Simulation summary

* CdIn11Al12N24 (Amm2): hybrid DFT (HSE06) calculated largest spacing between adjacent energy levels near the Fermi level 1.022 eV, calculated E<sub>LUMO</sub> − E<sub>HOMO</sub> 0.465 eV, maximum spin magnetic moment on a single atom 0.334 μ_B
* AlBN<sub>2</sub> (#156): GW (G0W0 from PBE) calculated VBM–CBM gap 5.6 eV